First-principles data

Q: What does r2SCAN molecular dynamics give for the recoil ejection of SiBr from the surface of Br-modified Si(100) (6.8 Br atoms/nm² added to the clean p(2×2) buckled-dimer surface) (16.57 eV of recoil energy imparted along the outward normal to the entire SiBr moiety, attached via 3 Si–Si bonds with its Si lying 2.10 Å beneath the topmost atom, 1.18 nm² simulation cell, 0 K, single run)?
A: The maximum magnitude of the restoring force acting on the outgoing SiBr is 4.72 eV/Å, the distance risen by the SiBr when the restoring force peaks is 1.20 Å, the polar ejection angle θ of SiBr at the moment of escape is 6 °, the lateral kinetic energy of SiBr as it clears the surface is 0.08 eV, the internal kinetic energy of SiBr at the moment of escape is 0.28 eV and the slab KE as the SiBr fragment clears the surface is 0.90 eV.